Calculated properties

RuCl₄ + SiH(CH₃)₃ → RuHCl₃ + SiCl(CH₃)₃ (gas-phase ligand exchange) was studied in PBE0-D3(BJ)//ωB97X-D3(BJ) (remark: not checked against measurements; a ground state's spin is unsure), where its ΔH_rxn at 298 K equals -94.7 kJ/mol.

Al(CH₃)Cl₂* → Al(CH₃)Cl* + Cl* on Rh(100) was studied in RPBE//rev-vdW-DF2, where its reaction barrier measured from the adsorbed reactant equals 0.13 eV and its transition-state energy referenced to the vapor-phase reactant equals -0.96 eV.

The band of the Ru-O stretch of O bonded to C and Ru (2 modes per cell) at the reacting site before the step W(CO)5* → W(CO)4* + CO* (earlier: W(CO)6 dissociates at its bond to CO) on clean Ru(0001) (1.0 nm² supercell) was studied in PBEsol (remark: such values missed their lab check in r2SCAN+rVV10), where its intensity-weighted centroid of the harmonic frequencies equals 337 1/cm.

the fifth transition state in the aqueous cleavage of the Si-Ge bond of Si(OH)F2-GeH3 (a cluster model of SiGe) by HF2⁻ (3 further explicit waters, etchant at 1 mol/L, associative path; at this point: H transfer) was studied in ωB97M-V/SMD//B3LYP-D4, where its net atomic charge of the silicon centre from intrinsic atomic orbitals equals 2.05 e and its charge of the departing Ge atom in the intrinsic atomic orbital basis equals -0.21 e.

vapor-phase HBr addition to WOF₄ producing W(OH)BrF₄ was studied in ωB97M-V//ωB97X-D3(BJ) (remark: not checked against measurements), where its ΔH_rxn at 298 K equals 6.0 kJ/mol, its Gibbs free energy of the products relative to the reactants at 100 °C and 1 bar equals 53.4 kJ/mol, its Gibbs free energy of the products relative to the reactants at 200 °C and 1 bar equals 66.2 kJ/mol, its Gibbs free energy of the products relative to the reactants at 300 °C and 1 bar equals 78.9 kJ/mol and its Gibbs free energy of the products relative to the reactants at 400 °C and 1 bar equals 91.4 kJ/mol.

Within ωB97X-D3(BJ), gaseous TaF4(NiPr2) (name: (diisopropylamido)tetrafluorotantalum) is found to have a largest fluorine–tantalum–nitrogen bond angle of 111 °.

Within ωB97M-V/SMD//B3LYP-D4, the second transition state in the aqueous oxidation of the Si-Si bond of Si(NH2)3-SiH3 (a cluster model of silicon-rich nitride) by peracetic acid (3 further explicit waters, etchant at 1 mol/L, multistep oxidation; at this point: 2 Si-O bonds form, Si-Si breaks and O-O breaks) is found to have a Wiberg bond index of the Si–Si bond to the leaving group of 0.69, a net atomic charge of the silicon centre from intrinsic atomic orbitals of 1.47 e, a charge of the departing Si atom in the intrinsic atomic orbital basis of 0.33 e and a Wiberg bond index of the forming Si–O bond of 0.05.

Within r2SCAN with half a core hole, an O atom (neighbours Zn at 1.95 Å (which has 4 O), In at 2.09 Å (6 O), Zn at 2.18 Å (5 O), In at 2.19 Å (5 O)) in amorphous InZnO_x (In/Zn = 1/2) (quenched structure 4, no defects, broadening of 1 eV, energy axis shifted so the ZnO peak matches experiment) (remark: such values missed their lab check; a learned potential made the glass) is found to have an E_onset (O K-edge, σ = 0.25 Mb) of 531.33 eV, a centroid energy of the O K-edge absorption spectrum between 528 and 548 eV of 538.75 eV, an O K-edge XANES peak energy (peak 1 of 3) of 533.4 eV, an absorption peak position E_peak at the O K edge (peak 2 of 3) of 536.0 eV and a hν at O K-edge XAS peak 3 of 3 of 546.1 eV.

the gas-phase protolysis Mo(CH2CHCH2)Cp(CO)2 + CH3CH(CH3)OH → Mo(CH3CH(CH3)O)Cp(CO)2 + CH3CHCH2 was studied in ωB97X-D3(BJ), where its r(Mo–C) of the reacting bond in the first reactant equals 2.20 angstrom, its Mayer bond order of the reacting Mo-C bond in the first reactant equals 1.98, its Hirshfeld partial charge on the Mo atom of the first reactant equals 0.38 e, its reacting H-O bond distance in reactant 2 equals 0.96 angstrom and its H–O Mayer bond order in the second reactant (reacting bond) equals 0.98.

Within ωB97M-V/SMD//B3LYP-D4 with 12 explicit outer waters, [Co(SO₄)₂(H₂O)₄]⁻(aq) (octahedral, singlet, ligand bound by 2 sulfuryl O; ligand, in any protonation state: sulfate) is found to have a summed IAO partial charge of the outer waters of 0.08 e.

Within r2SCAN+rVV10, the ligand transfer F* + BCl3 → Cl* + BFCl2, which hands Cl to a top Al atom (originally bonded to 2 O and 2 F; already with 2 Cl in place of as many F) on fluorinated α-Al2O3(0001), with 10.2 F per nm² (1.37 nm² cell) (remark: not checked against measurements; the ligand ends on another atom; the starting surface has a lower form) is found to have a reaction energy at infinite separation of both reactants and products of -0.41 eV.

Within HSE06-D3(BJ)//r2SCAN+rVV10 with a CCSD(T) cluster correction, the reaction GeCl2(g) + H* → GeHCl2* (insertion in a surface bond) at a surface Ge atom on H-passivated Ge(111) (surface cell area 1.25 nm²) (remark: not checked against measurements) is found to have an adsorption energy of the reactant before it reacts (negative values mean binding) of -0.49 eV and a reaction energy from separated reactants to product of -1.21 eV.

Within binary-encounter-Bethe (BEB) theory on G0W0 levels//ωB97X-D3(BJ), gaseous HfEt (name: ethylhafnium) (remark: not checked against measurements) is found to have a maximum total EI cross section of 13.7 Å² and an energy of the electron-impact ionisation cross-section maximum of 56 eV.

Within rev-vdW-DF2, Co on Mo's site beside O on S's site in free-standing monolayer 2H-MoS2 (remark: such values missed their lab check) is found to have a trap level E_t − E_v (2-/-) of 2.59 eV, a trap depth E_c − E_t (2-/-) of -0.86 eV and a (-1/-2) charge transition level relative to the vacuum level of -3.57 eV.

An O atom (bonded to 3 In; 2.91 Å from the defect) at two interstitial H from a split H2 (charge 0; as one H on metal and a hydroxyl; the metals nearest to either H are In at 1.7 Å, Ga at 2.5 Å, In at 2.7 Å, In at 2.8 Å and In at 3.0 Å) in amorphous InGaO_x (In/Ga = 2/1) was studied in HSE06 on r2SCAN geometries (remark: such values missed their lab check; a learned potential made the glass), where its ¹⁷O C_Q equals 5.30 MHz.

a-In-Sn-Zn-O (In:Sn:Zn = 1:1:1) containing an H_i defect (Δμ = 0 relative to ½H₂, E_F = CBM, sample 5 with 150 atoms) was studied in HISS (remark: a learned potential made the glass; the activation energy is too high, to judge by measurements on In-Ga-Zn oxides), where its formation energy of the most stable site plus percolation barrier for migration, charge +1 equals 0.40 eV.

Within PBEsol on r2SCAN geometries, Pd_i in amorphous TiB₂ (starting positions at the largest voids, after relaxation, mean over sites) (remark: not checked against measurements; a learned potential made the glass; the glass settled further at some sites; an estimate, as the glass settled further at some sites) is found to have an E_sol vs. bulk Pd of -0.46 eV.

Within r2SCAN+rVV10, tetragonal (P42/nmc) HfO2 with Si on 3.12% of the cation sites and Ce on 3.12% of the cation sites (stress-free, one quasi-random Hf30SiCeO64 cell) (remark: the tetragonal cell is distorted, and is tetragonal only on average) is found to have an average QTAIM atomic charge of Si of 3.31 e, an average QTAIM atomic charge of Hf of 2.74 e, an average QTAIM atomic charge of Ce of 2.42 e and an average QTAIM atomic charge of O of -1.37 e.

Within r²SCAN, an In atom (bonded to 5 O; 3.92 Å from the defect) at an O vacancy holding one H (charge -1; as H on metal; the missing O was bonded to 1 In and 2 Ga; nearest metals Ga at 1.7 Å, Ga at 1.8 Å, In at 2.4 Å, Zn at 2.8 Å and Zn at 3.2 Å) in amorphous InGaZnO₄ (a-InGaZnO₄) (remark: not checked against measurements; a learned potential made the glass; metals trap two of the electrons, and in HSE06 such forms are almost never as stable as charge +1; without the cell's charged background, about 0.2 eV higher per unit of positive charge; with the core hole its sign may differ) is found to have an initial-state In 1s core-level shift (CLS) from the mean In binding energy in the defect-free film of -0.14 eV and an initial-state In 1s core-level shift (CLS) from the same atom's binding energy in the pristine structure of -0.21 eV.

Within ωB97M-V/C-PCM//B3LYP-D4, the aqueous reaction HF + H16Ge10 (SMILES [GeH2]1[GeH]2[GeH2][GeH]3[GeH2][GeH]1[GeH2][GeH]([GeH2]2)[GeH2]3) → H17FGe10 (SMILES [F][GeH]1[GeH2][GeH]2[GeH2][GeH]([GeH3])[GeH2][GeH]([GeH2]1)[GeH2]2) (purely implicit solvation in pure water, undissociated molecules at 1 M) (remark: checked against only a few measurements) is found to have a Gibbs free energy change for the reaction at 25 °C of 21.7 kJ/mol.

Within HSE06, Sr on Hf's site next to interstitial Li in monoclinic HfO2 [P21/c] (net spin 0 μB at charge +1 and 1 μB at charge 0) (remark: one charge is never the lowest (negative U); from an extrapolated curve; such values missed their lab check) is found to have a Franck–Condon energy E_FC in final charge state +1, from the ground-state geometry of initial charge state 0 of 2.64 eV.

Within harmonic transition-state theory on RPBE//rev-vdW-DF2, the reaction Co(acac)2* → Co(CH3C(O)CHC(CH2)O)(acac)* + H* on Co/Si-terminated CoSi(100) precovered with 14.1 Si per nm² (1.56 nm² cell, acac: acetylacetonate) (remark: the surface itself rearranges; an adsorbed state may be short-lived; may be too fast, as any rise to the separated fragments isn't counted; the reactant is unbound in this method, so this means little) is found to have a log10 of the forward rate constant in s⁻¹ at 200 °C of 0.3, a log10 of the forward rate constant in s⁻¹ at 300 °C of 2.4 and a log10 of the forward rate constant in s⁻¹ at 400 °C of 3.8.

Pb on Y's site in YAG (Y3Al5O12) [Ia-3d] was studied in r2SCAN with HSE06 band edges (remark: this method missed its lab check), where its most positive thermodynamically stable charge state equals 1 e and its lower end of the stable charge-state range equals -1 e.

Within r2SCAN molecular dynamics, the recoil ejection of Si from the surface of α-cristobalite SiO2(101) with 4.9 Cl per nm² (kick along the outward normal to the Si atom, which has 4 Si-O bonds to the surface and lies 3.37 Å below the highest atom, 1.63 nm² cell at 0 K) (remark: not checked against measurements) is found to have an estimated outward kinetic energy E_k retained by SiCl₂ after ejection by a recoil of 28.59 eV of 3.18 eV and an estimated outward kinetic energy E_k retained by SiCl₂ after ejection by a recoil of 30.37 eV of 4.99 eV.